compound, space group, system, expt., method, remark, result
Mg3Ru2, P4132, "(001) surface, 5.2 Å film", -, DFT (LDA), doubtful: it includes the strain energy of another functional's geometry, surface energy γ 1.8 J/m2
InScYN3 (100), "C2/m, monoclinic", 4.9 Å thick film, -, PET-OMat-S (machine-learned potential), -, surface energy γ 2.4 J/m2
WNbCSi, "Pmm2, orthorhombic", "As_Si center, substituted fraction x = 1/8", -, LAK, -, density of states within about 0.4 eV of the Fermi energy 0.389 states/eV per atom
L10 NiCu, P4/mmm, -, -, BLYP, -, mean Fermi velocity ⟨vF⟩ 2.767 10⁵ m/s
Hg2Cd2S3Se, "Pmm2, orthorhombic", -, -, PET-MAD-S 1.6 (machine-learned potential), -, GH 13.40 GPa; Young's modulus (Voigt–Reuss–Hill average) 37.12 GPa; ν_VRH 0.385; isotropic aggregate VP 3.391 km s⁻¹; shear sound speed (polycrystalline) 1.464 km s⁻¹; Debye temperature (elastic) 165.0 K
NbAlO4 (010), "Pbcn, orthorhombic", 16.9 Å thick film, -, DFT (r2SCAN), -, surface energy γ 1.3 J/m2
SnPb4Se5, "I4/mmm, tetragonal", -, -, r²SCAN+rVV10, doubtful: the gap is so narrow that the bands may be crossed or inverted, calculated direct band gap 0.104 eV
VMn2PO7, "Cm, monoclinic", -, -, PBEsol+U, doubtful: it includes the strain energy of another functional's geometry, formation energy referenced to the C2/m phases of Mn2V2O7 and Mn2P2O7 -10.94 meV/atom
SiGe, "C2/m, monoclinic", "Ge_Si^0 center (site 3 of 3), 36-atom cell, Ge-rich growth conditions", -, optB88-vdW, doubtful: it includes the strain energy of another functional's geometry, defect formation enthalpy ΔHf 0.1 eV
In3AsSb2, "Cmc21, orthorhombic", -, -, DFT (r2SCAN), -, density of states within about 0.4 eV of the Fermi energy 0.312 states/eV per atom
CaSrSi (010), "Pnma, orthorhombic", 7.3 Å thick film, -, PET-OMat-S (machine-learned potential), -, surface energy γ 0.7 J/m2
Al2CO, "P-6m2, hexagonal", "V_O^0 center, calculated in a cell of 32 atoms", -, DFT (r2SCAN), -, calculated width of the largest electronic gap close to EF 1.770 eV; calculated highest occupied to lowest unoccupied eigenvalue gap 1.770 eV
AlGa5N6, "P31m, trigonal", "C_N center (site 1 of 3), x_C = 16.7%", -, HSEsol, -, calculated width of the largest electronic gap close to EF 2.917 eV; calculated highest occupied to lowest unoccupied eigenvalue gap 0.000 eV
GaAlS3, R3c, -, -, DFT-PBEsol, -, E_f -0.8 eV/atom
Sn2AlGaMn2, "P4mm, tetragonal", -, -, DFT (r2SCAN), -, density of states within about 0.4 eV of the Fermi energy 0.454 states/eV per atom; spin polarisation of the electronic states near the Fermi level -32.15 %; largest on-site spin moment 3.472 μ_B
InCu2AlO4, "P-3m1, trigonal", "V_In^0 center, calculated in a cell of 32 atoms", -, PBE+U+D3, -, M_tot per cell 3 μ_B; largest on-site spin moment 0.254 μ_B
CaZnBr4, C2/m, -, -, hybrid DFT (HSE06), -, calculated band-gap energy 4.2 eV
TiNbRu4Al2, P4/mmm, -, -, DFT (r2SCAN), -, a 4.316 Å; c-axis lattice parameter 6.108 Å
Cd5Se4Te, "Cm, monoclinic", "Bi_Cd center (next to 4 Se), substituted fraction x = 1/15", -, DFT-PBEsol, -, a 7.618 Å; unit-cell edge length b 21.85 Å; c-axis lattice parameter 4.401 Å; average bond length at the dopant site (4 nearest neighbors) 2.893 Å; per-atom volume change ΔV/V0 1.729 %
FeS, Pnma, "(001) surface, 11.1 Å film", -, DFT (r2SCAN), doubtful: it includes the strain energy of another functional's geometry, surface energy γ 0.6 J/m2
Zn3CdO4, "Cm, monoclinic", -, -, SevenNet-0 (machine-learned potential), -, volume 13 Å³/atom
wurtzite LiCl (11-20), -, 5.9 Å thick film, -, DFT-PBE, -, CBM depth below vacuum 1.6 eV
CsCNS (100), "Pnma, orthorhombic", 7.9 Å thick film, -, PBE0@PBE, -, E_vac − E_VBM 6.6 eV
AlN (10-10), -, 8.1 Å thick film, "AlN (wurtzite, P63mc): electron affinity 1.9 eV (298 K)", LAK, -, CBM depth below vacuum 2.9 eV
AlScN2, "R-3m, rhombohedral", "Al_Sc^0 center, calculated in a cell of 28 atoms", -, DFT-PBE, -, "avg. 1NN radial relaxation around the defect (+ outward, − inward) -0.084 Å; largest displacement magnitude among host-lattice atoms 0.087 Å"
AlYO3, -, "(11-20) thin film, approximately 11 Å thick", -, DFT-PBE, -, E_vac − E_VBM 6.5 eV
NaLiPNbS6, "R3, rhombohedral", -, -, DFT-PBE, -, mh* (harmonic average over directions) 1.339 m₀
Ga3ScO6, "Cm, monoclinic", -, -, DFT-PBEsol, -, average nearest-neighbor distance around Ga (CN = 4) 1.944 Å
beta-PbF2, -, "Sb_Pb center, substituted fraction x = 1/8", -, DFT-PBE, -, M_tot per cell 1 μ_B; largest on-site spin moment 0.971 μ_B
Si3GeSn2, P3m1, "(11-20) surface, 8.4 Å film, hydrogen-capped", -, DFT-PBE, -, CBM depth below vacuum 3.5 eV
Mo3WS4Te4, "Pm, monoclinic", "P_S center (site 3 of 4), x_P = 25%", -, DFT-PBE, "doubtful: the average over energy may be far from the value at the Fermi level itself, and can even change the other way", density of states within about 0.4 eV of the Fermi energy 0.351 states/eV per atom
SnAu, "Cmcm, orthorhombic", "Au_Sn^0 center, -1.5% biaxial (11-20) strain, 32-atom supercell, Sn-rich conditions", -, WC, doubtful: it includes the strain energy of another functional's geometry, defect formation enthalpy ΔHf 1.1 eV